formula; space group; case; method; mean Br–neighbor distance (3 nearest neighbors) [Å]; mean Cl–neighbor distance (3 nearest neighbors) [Å]
LaBrClI; Pm; 3 + 3 superlattice; HSE; 3.113; 2.983